{"formula": "W3O8", "sg": "No. 55", "xc": "DFT-HSE06", "theoretical band gap [eV]": 0.00}
{"formula": "LiSiF5", "sg": "No. 15", "xc": "r2SCAN+rVV10", "shear modulus [GPa]": 10, "Young's modulus [GPa]": 28}